According to transition-state theory on HSE06-D3(BJ)//r2SCAN+rVV10, bis(dimethylamino)dimethylsilane adsorbed on amorphous MoO3 with 4.1 OH per nm² (a model of molybdenum's native oxide) (1.46 nm² cell, gas at 10 Pa) (remark: not checked against measurements; an electron probably moves on adsorption; one patch of a glass that a learned potential made; the adsorbed molecule is an ion) has a log10 of the equilibrium fractional coverage by the intact molecule, ignoring reactions (250 °C) of -6.1.

According to transition-state theory on HSE06-D3(BJ)//r2SCAN+rVV10, MoO2Cl2 adsorbed on a full inhibitor layer of acetic acid (bound by AcOH + OH* → C2H3O2* + H2O; 5.7 per nm²) on wurtzite CoO(0001) with 5.7 bridging OH per nm² (a model of cobalt's native oxide) (1.40 nm² cell, gas at 10 Pa) (remark: not checked against measurements; its electronic state is in doubt; with estimated vibrations) has a log10 of the equilibrium fractional coverage by the intact molecule, ignoring reactions (400 °C) of -11.2.

At the transition-state theory on optB88-vdW//r2SCAN+rVV10 level, H2 adsorbed on hydroxylated monoclinic ZrO2(-111), with 4.5 bridging OH per nm², carrying the product of O-H* + Ru(tmm)(CO)3 → O-Ru(CO)3(tmm·H)* (1.33 nm² cell, gas at 10 Pa) (remark: not checked against measurements) shows a log10 of the equilibrium fractional coverage by the intact molecule, ignoring reactions (250 °C) of -8.2.

According to transition-state theory on r2SCAN+rVV10, MoOCl4 adsorbed on a full inhibitor layer of butylphosphonic acid (bound by BuPO3H2 → PC4H10O3* + ½ H2; 5.6 per nm²), less one molecule per cell, on TiN(100) (clean surface) (1.78 nm² cell, gas at 10 Pa) (remark: not checked against measurements; each molecule is taken to wait as the bound ion; the adsorbed precursor is ionized, so this holds only at about one per cell; with estimated vibrations) has a log10 of the equilibrium fractional coverage by the intact molecule, ignoring reactions (400 °C) of 0.0.